First-principles data

formula  space group  theory  remark  result
MgBa₂O₃ (1 1 0) surface  Immm, no. 71  DFT (r2SCAN)  may be polar  surface energy 0.76 J/m2
Zr2TiO6  P321  DFT (r2SCAN)  -  net moment 0.00 μB/atom
Zr2Cu2Zn15  R-3m  DFT (r2SCAN)  -  volume 14.4 Å³/atom
CuB₂₄N₂₄  P3̄1m, no. 162  r2SCAN+D4  the magnetic order is undecided  net moment 0.02 μB/atom